1. baddeleyite-type hafnia, Rh-for-Hf substitution (Rh_Hf): DFT (r2SCAN) (remark: the spin is unsure) local moment on the Rh atom (charge +1, in its PAW sphere) 1.12 μB, local moment on the Rh atom (charge 0, in its PAW sphere) 0.72 μB
2. baddeleyite (zirconium dioxide), Rh-for-Zr substitution (Rh_Zr): DFT (r2SCAN) (remark: the spin is unsure) local moment on the Rh atom (charge +4, in its PAW sphere) 1.29 μB, local moment on the Rh atom (charge +2, in its PAW sphere) 1.42 μB, local moment on the Rh atom (charge +1, in its PAW sphere) 1.15 μB, local moment on the Rh atom (charge 0, in its PAW sphere) 0.73 μB